First-principles data

LiNbO3-type LiUO3 by DFT (PBEsol) → mean atomic volume 12.6 Å³/atom